DFT results

compound & symmetry & system & theory & remark & result \\
\hline
MgSnO₂ & Pm & - & PBE & - & density 4.510 g/cm³; mean distance to the nearest neighbour 2.035 Å; lattice constant a 7.025 Å; lattice constant b 3.336 Å; lattice constant c 11.01 Å; β of the conventional cell 92.15 ° \\
Na₂TaNbO₆ & P4/mmm & - & RPBE & doubtful: it includes the strain energy of another functional's geometry & formation energy -2.41 eV/atom \\
CsAgO & I4/mmm & started as I-4m2 & B3LYP & - & theoretical smallest direct gap 3.182 eV \\
MgHgS2 & R3m & -2.4% uniaxial strain along [11-20], other dimensions held & PET-MAD-S 1.6 (machine-learned potential) & - & lowest optical phonon at the zone centre (negative if imaginary) 43.95 cm⁻¹ \\